DFT results

According to DFT-LDA, Ga3AlN2Sb2 [P3m1] has a volume of 17 Å³ per atom. According to DFT-LDA, CSi₃ [P-3m1] has a volume of 14 Å³ per atom. At the GGA-PBEsol level, B₅N₃Sb₂ [Imm2] (remark: doubtful) shows a refractive index at 589 nm of 1.503. At the DD-PBE0 level, AuRb₄Br₃ [Cmmm] shows a computed smallest direct gap of 5.193 eV. At the MACE-MPA-0+D3(BJ) (machine-learned potential) level, InHg₂AgSe₄ [I-42m] shows a highest zone-centre vibration of the computed cell of 193.0 cm⁻¹. At the N12 level, MoNbTa₄C₃ [P3m1] (remark: doubtful: the k-mesh, or the interpolation on it, may be too coarse) shows a density of states within about 0.2 eV of the Fermi level of 0.318 states/eV per atom. At the PBEsol+DMFT level, VTiC [P4/nmm] shows a largest lasting moment of a d shell in the paramagnet of 0.415 μB, a largest instantaneous moment of a d shell of 1.907 μB and a mass enhancement of the quasiparticles of 1.425. At the PET-OMAD-S (machine-learned potential) level, Ba2AuP [R-3m] shows a lowest optical phonon at the zone centre (negative if imaginary) of 57.42 cm⁻¹, a mean lattice thermal conductivity at 300 K of 1.217 W/(m K), a lattice thermal conductivity across the c axis at 300 K of 1.301 W/(m K), a lattice thermal conductivity along the c axis at 300 K of 1.051 W/(m K) and a mean lattice thermal conductivity at 300 K with a single isotope of each element of 1.218 W/(m K). According to r2SCAN meta-GGA, AuLiAt₂ [P3m1] has a volume of 37 Å³ per atom. At the PET-OMat-S+D3(BJ) (machine-learned potential) level, trirutile magnesium tantalate ((001) plane strained biaxially by -3%) shows an energy relative to the unstrained cell of 22.74 meV/atom and a mean in-plane stress, positive in tension of -10.81 GPa. At the DFT-LDA level, Al₃TaW₂ [Cmmm] shows a density of states within about 0.2 eV of the Fermi level of 0.513 states/eV per atom. At the r2SCAN+SOC level, La₆AsP₃Se₂ [C2] ((100) plane strained biaxially by +1.6%) shows a volume of 29 Å³ per atom.